Simulation summary

Crystal  Space group  Functional  Formation energy [eV per atom]  observed
Zn2Si2AsP3  No. 5  HSEsol  -0.35  -
orthorhombic magnesium germanium nitride  No. 33  r2SCAN  -0.73  -
TiOBr  Pmmn  r²SCAN+D4  -2.42  -
InGa2S4  No. 227  r2SCAN  -0.59  -
tin ditelluride  No. 164  HSE06+D3  -0.16  -
zinc blende magnesium oxide  -  r2SCAN  -2.85  MgO (Fm-3m): formation enthalpy -601.6 kJ/mol (298 K, microcrystal)
Nb2PtTe6  C2/m  optB86b-vdW  -0.40  -
cotunnite-type CaH2  Pnma  optB86b-vdW  -0.67  formation enthalpy -44.5 kcal/mol (298 K)